With HSE06 hybrid DFT, we obtain for Bi substituting for Si in Mg2Pd3Si (R-3m) (1 in 4) a DOS near E_F (about ±0.4 eV) of 0.230 states/eV per atom.

Calculations on Cd7 Na1 O8 (P4/mmm) (far pair) with mBEEF yield a DOS near E_F (about ±0.4 eV) of 0.531 states/eV per atom.

With PET-MAD-S 1.6 (machine-learned potential), we obtain for Mg6In8Ga (R-3) a G_H of 9.10 GPa, a Hill-averaged Young's modulus of 25.43 GPa, an elastic stiffness constant C11 of 51.72 GPa, an elastic stiffness constant C12 of 31.36 GPa, an elastic stiffness constant C13 of 37.64 GPa and an elastic stiffness constant C33 of 54.26 GPa.

Calculations on Ba1 F8 Mo2 (Immm) with DFT (PBEsol) (remark: not the ground state) yield a max. atomic spin moment m_s of 1.851 μB.